{"compound": "pyrite-type PbO2", "space_group": "Pa-3", "system": "+1.5% uniaxial deformation along [001]", "method": "MACE-MPA-0 (machine-learned potential)", "energy relative to the unstrained cell [meV/atom]": 1.362, "uniaxial stress, positive in tension [GPa]": 2.159}
{"compound": "tetragonal Sc5Pt4Li", "space_group": "P4/mmm", "system": "biaxially strained by -2.4% in the (001) plane", "method": "GGA-PBEsol", "remark": "doubtful", "energy relative to the unstrained cell [meV/atom]": 11.63}